RhPSe (Pca2₁)
functional: r2SCAN shifted to the HSE06 gap
refractive index at 589 nm (along a): 4.91
refractive index at 589 nm (along b): 5.21
refractive index at 589 nm (along c): 4.87